{"formula": "Cu3Au (110)/CaNb2O4 (010)", "xc": "r2SCAN+rVV10", "remark": "this method failed a lab check: work of separation", "work of separation [J/m2]": 1.33}